Simulation summary

Crystal & System & Functional & Remark & net number of Ir atoms deposited per unit area per cycle at 200 °C [atoms/nm²] \\
\hline
Ir thermal ALD (CpIr(C2H4)2/purge/HCOOH/purge) on Ir(211) & doses: 10 Pa for 2 s then 100 Pa for 10 s, with 5 s purges & a mean-field microkinetic model on RPBE//rev-vdW-DF2 (worse than guessing on published processes) & this model missed its lab check; every site acts as a step edge in the model; the precursor already loosens a ligand as it lands; the model has no sink for the precursor's carbon, so any that stays limits growth; no growth of Ir, with solid C favoured; that may be false, as this functional puts deposition too far uphill; not yet steady & 0.049 \\